bare W(100), one impact of a neutral 8 eV He atom, incident along the normal, on a line that passes 1.19 Å from W at the top and 1.11 Å from W 1.5 Å below the top, slab at 0 K, at the moment of the greatest force on the projectile / r2SCAN+rVV10 on r2SCAN geometries (remark: not checked against measurements; one trajectory, not a mean) / potential energy U, with U = 0 for the slab at rest and the projectile infinitely far away: 3.96 eV
bare Pt(111) surface, one impact of a neutral 6.8 eV Xe atom, configuration of maximum force on the projectile, approach at 45° from perpendicular, extrapolated incoming path passing two first-layer Pt atoms at 1.30 and 0.93 Å, target temperature 0 K / r2SCAN meta-GGA (remark: not checked against measurements; one trajectory, not a mean) / potential energy U, with U = 0 for the slab at rest and the projectile infinitely far away: 2.87 eV
bare monoclinic HfO2(-111), one impact of a neutral 50 eV Ar atom, incident along the normal, aimed at a point 0.1 Å from the middle of the widest gap between the top atoms, on a line that passes 0.30 Å from O 2.0 Å below the top and 1.78 Å from Hf 1.5 Å below the top, slab at 0 K, at the moment of the greatest force on the projectile / PBEsol on r2SCAN geometries (remark: not checked against measurements; one trajectory, not a mean) / potential energy U, with U = 0 for the slab at rest and the projectile infinitely far away: 20.72 eV
bare Cu(111) surface, one impact of a neutral 5 eV Cl atom, impact along the surface normal, target point offset 0.1 Å from the highest Cu, initial lateral distances 0.10 Å to top Cu and 1.36 Å to subsurface Cu (2.1 Å deep), substrate temperature 0 K, at the time of maximum force on the incident particle / r2SCAN+rVV10 on r2SCAN geometries (remark: not checked against measurements; one trajectory, not a mean) / potential energy U, with U = 0 for the slab at rest and the projectile infinitely far away: 2.46 eV